First-principles data

Q: What does r2SCAN give for the (100) surface of IrIn2O6 (Pnnm) (10.0 Å film)?
A: The average nearest-neighbor distance is 1.954 angstrom, the extent of the slab's atomic coordinates along the surface normal is 9.392 angstrom and the minimum interatomic distance is 1.831 angstrom.

Task: estimate the r2SCAN result for a (010) slab of Bi5TeY6 (C2/m, no. 12) (13.2 Å film).
Answer: average nearest-neighbor distance 3.097 angstrom, extent of the slab's atomic coordinates along the surface normal 11.56 angstrom and minimum interatomic distance 3.010 angstrom

Q: What does r2SCAN give for the (001) surface of ZrFe4Si2 (P42/mnm) (7.3 Å film)?
A: The average nearest-neighbor distance is 2.417 angstrom, the extent of the slab's atomic coordinates along the surface normal is 5.917 angstrom and the minimum interatomic distance is 2.335 angstrom.

Task: estimate the r2SCAN result for a (10-10) slab of Cu5In (P-62m, no. 189) (4.0 Å film).
Answer: average nearest-neighbor distance 2.491 angstrom, extent of the slab's atomic coordinates along the surface normal 2.478 angstrom and minimum interatomic distance 2.463 angstrom

Q: What does r2SCAN give for the (001) surface of Au2SnBi (Pmmn) (7.8 Å film)?
A: The average nearest-neighbor distance is 2.810 angstrom, the extent of the slab's atomic coordinates along the surface normal is 6.295 angstrom and the minimum interatomic distance is 2.772 angstrom.

Task: estimate the r2SCAN result for a (10-11) slab of AlGa2La4 (R-3m, no. 166) (8.8 Å film).
Answer: average nearest-neighbor distance 3.071 angstrom, extent of the slab's atomic coordinates along the surface normal 7.679 angstrom and minimum interatomic distance 2.970 angstrom

Task: estimate the HSE06+D3 result for an atomically thin sheet of silicon diselenide (SiSe2) (P-4m2, no. 115) (3 layers).
Answer: average nearest-neighbor distance 2.293 angstrom, thickness t measured between outermost atomic centres 15.18 angstrom and average layer spacing d_avg 6.139 angstrom

Q: What does PBEsol give for the (001) surface of Li2TeS3 (P21/c) (3.8 Å film)?
A: The average nearest-neighbor distance is 2.381 angstrom, the extent of the slab's atomic coordinates along the surface normal is 2.028 angstrom and the minimum interatomic distance is 2.356 angstrom.